Calculated properties

amorphous In-Zn mixed oxide with a molar In-to-Zn ratio of 1:2, O atom (bonded to 1 In and 3 Zn at 1.95 to 2.13 Å), defect-free, melt-quenched sample 6 by LAK on r2SCAN geometries (remark: such values missed their lab check; a learned potential made the glass) => ¹⁷O C_Q -3.03 MHz
amorphous Ga-Zn mixed oxide with a molar Ga-to-Zn ratio of 1:1, metal atom (of those within 4 Å) whose 1s level changes most at interstitial H (charge +1) by LAK ΔSCF on r2SCAN geometries (remark: not checked against measurements; a learned potential made the glass; without the cell's charged background, about 0.2 eV higher per unit of positive charge; some sites include a lasting rearrangement of the glass) => minimum Zn 2p core-level binding-energy shift over 14 Zn sites (relative to the Zn mean in the defect-free film) -0.18 eV, Zn 2p chemical shift with respect to the average Zn 2p binding energy in the defect-free film, highest of 14 sites where that atom is zinc 0.94 eV